DFT results

| compound | space group | theory | result |
|---|---|---|---|
| monoclinic PaNa3Cl7 | Cm, #8 | r²SCAN+rVV10 | energy above hull 36 meV/atom; cohesive energy 3.95 eV/atom; density 3.21 g/cm³; formation energy with spin-orbit coupling -2.179 eV/atom |
| hexagonal Ag2Rb6O | P63mc, #186 | r2SCAN meta-GGA | plasma frequency 1.84 eV; rms Fermi velocity 3.77 ×10⁵ m/s; resistivity times mean free path 56.0 ×10⁻¹⁶ Ω m²; lowest plasma frequency 1.61 eV; highest plasma frequency 1.94 eV; resistivity times mean free path along best axis 51.1 ×10⁻¹⁶ Ω m² |
| TaVSn | Cmcm | r2SCAN meta-GGA | field gradient Vzz (Ta) 19.7 ×10²¹ V/m²; field gradient's asymmetry (Ta) 0.05; quadrupole coupling size (Ta) 1513 MHz; highest NQR line (Ta) 324 MHz; field gradient Vzz (V) 3.76 ×10²¹ V/m²; field gradient's asymmetry (V) 0.38 |
| BaWF5 | C2/c | HSE06 hybrid DFT | sizes of the largest moments within atomic spheres (W) 1.46 μB |
| ScCmGe2O7 | C2 | r2SCAN meta-GGA | electron density of states mass 0.27 m_e; effective density of conduction states at 300 K 3.5e+18 per cm³; distance to the next conduction band of its spin 1.20 eV; distance to the conduction bottom of the other spin 0.14 eV; hole mass 5.8 m_e; hole density of states mass 6.3 m_e |
| orthorhombic Sm2SiO4Se | Pbcm, #57 | r2SCAN meta-GGA | elastic constant (C44) 59.5 GPa; elastic constant (C55) 52.5 GPa; elastic constant (C66) 61.5 GPa |
| trigonal Bi4GeS7 | P-3m1, #164 | r²SCAN+rVV10 shifted to the HSE06 gap | refractive index at long wavelengths 3.72; electronic permittivity 13.8; refractive index at 589 nm 4.83; birefringence at long wavelengths 0.223; birefringence at 589 nm 0.673; onset of direct absorption at 1 per μm 1.71 eV |
| BaGaSn | P-6m2 | r2SCAN meta-GGA | states at the Fermi level 0.44 per eV per atom |